r²SCAN gives an O atom (bonded to 2 In and 1 Ga; 2.61 Å from the defect) at interstitial H (charge -1; as H on metal; nearest metals Zn at 1.8 Å, In at 1.9 Å, Zn at 2.5 Å, Ga at 2.8 Å and In at 3.1 Å) in InGaZnO4 in a low-density amorphous state at 5.53 g/cm³ (remark: not checked against measurements; a learned potential made the glass; usually not the lowest form at this charge; without the cell's charged background, about 0.2 eV higher per unit of positive charge; with the core hole its sign may differ) an initial-state contribution to the O 1s binding energy shift from the average over O atoms in the defect-free film of -0.40 eV and an initial-state O 1s core-level binding energy shift relative to the same atom in the defect-free structure of -0.35 eV.